formula, symmetry, theory, result
hexagonal lutetium tin carbide Lu2SnC, P63/mmc, r²SCAN+rVV10, magnetic moment 0.00 μB/atom
hexagonal bismuth magnesium gallium telluride BiMg2GaTe2, P63/mmc, HSE06 with spin-orbit coupling, band gap by HSE06 with spin-orbit coupling 0.00 eV